First-principles data

rev-vdW-DF2 gives CCHCCO adsorbed on Ru(10-15) a shortest C-Ru distance (adsorbate C, surface Ru) of 1.99 angstrom, a shortest O-Ru distance (adsorbate O, surface Ru) of 2.13 angstrom, a max. C-C bond length (adsorbate) of 1.44 angstrom, an adsorbate C–H bond length of 1.10 angstrom and an adsorbate C–O bond length of 1.29 angstrom.